Simulation summary

In4PAsBi2 in P-42m by PET-OMAD-S (machine-learned potential) (remark: without LO-TO splitting) => highest-frequency Γ mode without LO–TO splitting 273 cm⁻¹